Formula  Space group  System  Theory  Remark  Result  experiment
Hf5SSe8Te  Cm, no. 8  ultrathin sheet, 2 layers  HSE03  -  electron affinity (EA) 4.91 eV  -
Ru3IrCu2Al6  P4mm  neutral Cu-on-Ir antisite, 48-atom cell  DFT-r2SCAN  -  mean outward NN displacement Δr around the defect 0.000 Å; maximum host-atom displacement 0.040 Å  -
GaAl3SbPAs2  Amm2  -  GFN1-xTB (tight binding)  -  volume per atom 23.0 Å³/atom  -
BiLaO2Te (100) surface  I4mm, no. 107  6.1 Å film  DFT-HSE06  -  ionization potential 4.76 eV  -
Ti4Nb4Rh  I4/mmm  Ta substituting for Nb, 1 in 12  SOGGA  doubtful: it includes the strain energy of another functional's geometry  substitutional energy 0.08 eV  -
Cu5Pd6Ge (010) surface  Cmmm, no. 65  12.6 Å film  DFT-r2SCAN  -  calculated band-gap energy 0.00 eV  -
hexagonal perovskite Ru2LaBa3O9  -  -  PBEsol+DMFT  -  largest screened d-shell local moment in the paramagnetic phase 1.344 μB; maximum instantaneous local moment of a d shell 1.953 μB  -
Pt3Ca2Sb  R-3m, no. 166  neutral Sb antisite on the Ca site (Sb_Ca), 24-atom cell  optB88-vdW  -  density of electronic states g(E) within roughly 0.4 eV on either side of the Fermi level 0.406 states/eV per atom  -
BaMgAgGe2  I-4m2  In substituting for Ge, 1 in 18  vdW-DF-cx  doubtful: it includes the strain energy of another functional's geometry  substitutional energy 0.48 eV  -
Al6RhBa  P4/mmm, no. 123  neutral vacant Al site (Va_Al) (next to 3 Al and 2 Rh), 32-atom cell, from the pure elements  DFT-r2SCAN  doubtful  defect formation enthalpy ΔH_f 2.48 eV  -
YScAu2Ga2  -  (11-20) film, about 9 Å thick, with Hg for the outermost Au  DFT-r2SCAN  -  electron work function 4.54 eV  -
Ir2La3Ca2 (110) surface  C2/m, no. 12  7.5 Å film  vdW-DF2  -  calculated band-gap energy 0.00 eV  -
anti-CdCl2-type Cs2O (11-20) surface  R-3m, no. 166  10.3 Å film  DFT-r2SCAN  -  electron affinity (EA) 1.07 eV  Cs2O (R-3m): electron affinity 0.6 eV (approximate)
Sn3Pd12W  P4/mmm, no. 123  neutral vacant Pd site (Va_Pd) (site 3 of 5), 32-atom cell  DFT-r2SCAN  -  density of electronic states g(E) within roughly 0.4 eV on either side of the Fermi level 0.505 states/eV per atom  -
WZn2MgN4  I-42m, no. 121  -  DFT (LDA)  -  electron band mass 0.57 m_e  -
CrMoWC3 (11-20) surface  P3m1, no. 156  4.3 Å film  r²SCAN+rVV10  -  E_surf 3.99 J/m^2  -
ZrHf2C2N (11-20) surface  P3m1, no. 156  9.8 Å film  r²SCAN+SOC  -  density of electronic states g(E) within roughly 0.2 eV on either side of the Fermi level 0.285 states/eV per atom  -
PbSnBeMgP4  I-4, no. 82  -  DFT-r2SCAN  -  bulk elastic modulus 66 GPa  -
TaLaN2O  P21/m, no. 11  C atom occupying a N lattice site (C_N) (4-fold site), 1 in 12  DFT-PBEsol  -  net spin magnetic moment per cell 1 μB; largest single-site spin moment (m_max) 0.399 μB  -
Rh6Mg2C (111) surface  Fm-3m, no. 225  18.1 Å film  DFT-PBEsol  -  electron work function 4.80 eV  -
Fe5As (010) surface  Cmmm, no. 65  5.9 Å film  DFT-r2SCAN  -  net spin moment 2.46 μB per atom  -
NiAuSnSb  P3m1  Ga substituting for Sn, 1 in 9  DFT-PBEsol  -  density of electronic states g(E) within roughly 0.4 eV on either side of the Fermi level 0.449 states/eV per atom  -
PtRh2Y5  Fmmm, no. 69  neutral Y antisite on the Rh site (Y_Rh), 32-atom cell  r²SCAN+SOC  -  density of electronic states g(E) within roughly 0.4 eV on either side of the Fermi level 0.907 states/eV per atom  -
SnMo3S6Se2  P3m1, no. 156  -  BEEF-vdW  -  density of electronic states g(E) within roughly 0.4 eV on either side of the Fermi level 0.069 states/eV per atom  -